First-principles data

## two-layer pseudowollastonite (CaSiO3) (C2/c)
r2SCAN (on a learned potential's structures, which DFT didn't relax again where its forces were small, with any size correction from that potential's own relaxations) results
Em (Cu_i, lowest-barrier path): 0.73 eV

## åkermanite-type Ba₂Ge₂MnO₇
r2SCAN+U (on a learned potential's structures, which DFT didn't relax again where its forces were small, with any size correction from that potential's own relaxations) results
remark: here with no correction for the supercell's size
Em (Cu_i, lowest-barrier path): 0.851 eV